(11-20)-oriented SrSnTeO6 surface (space group P312, No. 149), thickness t = 8.0 Å; HISS+SOC; ionization energy: 8.6 eV
Zr3S2Se4, Vac_Se^0 defect (site 2 of 2) in a sheet, cell size N_atoms = 27; HSE06; ionization energy: 5.0 eV
SnPt3S4Se4 (space group Cm, No. 8), two-dimensional structure, 1 monolayer; HSE12+SOC (remark: doubtful); ionization energy: 6.6 eV
ordered MoS0.5Te1.5 (space group C2/m, No. 12), two-dimensional structure, 1 monolayer; HSE06 (remark: doubtful); ionization energy: 5.6 eV
(100)-oriented η-UO3 surface, thickness t = 10.4 Å; N12; ionization energy: 6.9 eV
CeH2P2O6 (space group P-3m1, No. 164), two-dimensional structure, thickness of 3 layers; HSE06+D3; ionization energy: 7.8 eV
Sn2Ge3C (space group Imm2), (100) surface, 7.8 Å film; HSE06; ionization energy: 4.6 eV
(001)-oriented MgSi2O5 surface (space group Cmcm, No. 63), thickness t = 19.2 Å; MS0; ionization energy: 7.5 eV
SnGeBi4Te8, Sb_Bi defect (site 1 of 2) in a sheet, 25% Sb substitution; r²SCAN; ionization energy: 5.1 eV
TlF (space group Pbcm, No. 57), two-dimensional structure, 1 monolayer; r2SCAN+rVV10; ionization energy: 6.1 eV
(110)-oriented CsHO surface (space group Pnma, No. 62), thickness t = 9.2 Å; r2SCAN+rVV10; ionization energy: 4.0 eV
Sr2YSbO6 (space group P21/c), (010) surface, 8.8 Å film; HISS+SOC; ionization energy: 7.2 eV